DFT results

r²SCAN with HSE06 band edges run on monoclinic gallia, Mg atom occupying a Ga lattice site (Mg_Ga), Wyckoff position 4i, 6-fold coordinated by O at 2.00 Å on average, Δμ_i = 0 for all elements (elemental references) (remark: not checked against measurements) finished: midgap formation energy = -0.54 eV, equilibrium charge state for a mid-gap Fermi level = -1 e
rev-vdW-DF2 with HSE06 band edges run on cuprite dicopper oxide, W atom occupying a Cu lattice site (W_Cu), using elemental reference phases for the atomic chemical potentials (remark: not checked against measurements) finished: midgap formation energy = 1.88 eV, equilibrium charge state for a mid-gap Fermi level = 1 e
rev-vdW-DF2 with HSE06 band edges run on ferroelectric lithium metatantalate, Ga atom occupying a Li lattice site (Ga_Li), using elemental reference phases for the atomic chemical potentials (remark: not checked against measurements) finished: midgap formation energy = 0.41 eV, equilibrium charge state for a mid-gap Fermi level = 2 e
hybrid DFT (HSE06) run on B-tantalum(V) oxide, Ge atom occupying a Ta lattice site (Ge_Ta), using elemental reference phases for the atomic chemical potentials (remark: a hybrid suits this metal reservoir poorly; not checked against measurements) finished: midgap formation energy = 5.91 eV, equilibrium charge state for a mid-gap Fermi level = -1 e, E_f(q = -1, E_F = E_VBM) = 8.29 eV
r²SCAN with HSE06 band edges run on HfO2 (hafnium dioxide) (space group Pca21, orthorhombic), Ba atom occupying a Hf lattice site (Ba_Hf), using elemental reference phases for the atomic chemical potentials (remark: not converged with the cell's size; not checked against measurements) finished: midgap formation energy = 5.80 eV, equilibrium charge state for a mid-gap Fermi level = -2 e
hybrid DFT (HSE06) run on rhombohedral barium titanium oxide (space group R3m, rhombohedral), B atom occupying a Ba lattice site (B_Ba), using elemental reference phases for the atomic chemical potentials (remark: not checked against measurements) finished: midgap formation energy = 2.71 eV, equilibrium charge state for a mid-gap Fermi level = 1 e, E_f(q = +1, E_F = E_VBM) = 0.56 eV
rev-vdW-DF2 with HSE06 band edges run on orthorhombic lead zirconium oxide, Y atom occupying a Pb lattice site (Y_Pb), at the 4h Wyckoff position, 8-fold O coordination averaging 2.73 Å, pure elements as reservoirs (remark: not checked against measurements) finished: midgap formation energy = -5.42 eV, equilibrium charge state for a mid-gap Fermi level = 1 e
rev-vdW-DF2 with HSE06 band edges run on tetragonal magnesium difluoride, Al atom occupying a Mg lattice site (Al_Mg), using elemental reference phases for the atomic chemical potentials (remark: not checked against measurements) finished: midgap formation energy = -0.34 eV, equilibrium charge state for a mid-gap Fermi level = 1 e
r²SCAN with HSE06 band edges run on FeSi-type ruthenium monosilicide, Cr at an interstitial site (Cr_i), using elemental reference phases for the atomic chemical potentials (remark: an unsure finite-size correction; a lower state may be missing; not checked against measurements) finished: midgap formation energy = 5.35 eV, equilibrium charge state for a mid-gap Fermi level = 2 e
rev-vdW-DF2 with HSE06 band edges run on BN (boron nitride) (space group F-43m, cubic), Na at an interstitial site (Na_i), using elemental reference phases for the atomic chemical potentials (remark: a lower state may be missing; not checked against measurements) finished: midgap formation energy = 13.49 eV, equilibrium charge state for a mid-gap Fermi level = 1 e
rev-vdW-DF2 with HSE06 band edges run on Pb2ZrTiO6 (lead zirconate titanate 50/50) (space group R3m, rhombohedral), Nb atom occupying a Ti lattice site (Nb_Ti), using elemental reference phases for the atomic chemical potentials (remark: not checked against measurements) finished: midgap formation energy = 0.51 eV, equilibrium charge state for a mid-gap Fermi level = 1 e
r²SCAN with HSE06 band edges run on monoclinic ZrO2 (space group P21/c), Pb on Zr's site, with the pure elements as reservoirs (remark: not checked against measurements) finished: midgap formation energy = 8.79 eV, equilibrium charge state for a mid-gap Fermi level = 0.00 e
r²SCAN with HSE06 band edges run on cubic yttrium(III) oxide, Al atom occupying an Y lattice site (Al_Y), Wyckoff site 8a, coordination number 6 with O ligands, mean distance 2.28 Å, each chemical potential equal to the energy per atom of the pure element (remark: not checked against measurements) finished: midgap formation energy = 3.17 eV, equilibrium charge state for a mid-gap Fermi level = 0.00 e
r²SCAN+rVV10 with HSE06 band edges run on In3AlAs4 (indium aluminum arsenide) (space group P-43m, cubic), N atom occupying an As lattice site (N_As), atomically ordered alloy, each species in equilibrium with its pure elemental phase (remark: not checked against measurements) finished: midgap formation energy = 1.06 eV, equilibrium charge state for a mid-gap Fermi level = 0.00 e
rev-vdW-DF2 with HSE06 band edges run on zincblende indium(III) phosphide, Hf atom occupying an In lattice site (Hf_In), using elemental reference phases for the atomic chemical potentials (remark: not checked against measurements) finished: midgap formation energy = -0.55 eV, equilibrium charge state for a mid-gap Fermi level = 1 e
hybrid DFT (HSE06) run on GeSi3 (space group P-4m2, tetragonal), La atom occupying a Si lattice site (La_Si), ordered alloy, host site 2g (neighbors: 2 × Si, 2 × Ge, ⟨d⟩ = 2.38 Å), μ_i = μ_i(pure element) (remark: a hybrid suits this metal reservoir poorly; not checked against measurements) finished: midgap formation energy = 2.30 eV, equilibrium charge state for a mid-gap Fermi level = 0.00 e, E_f(q = +1, E_F = E_VBM) = 1.95 eV, E_f(q = 0, E_F = E_VBM) = 2.30 eV, E_f(q = -1, E_F = E_VBM) = 2.80 eV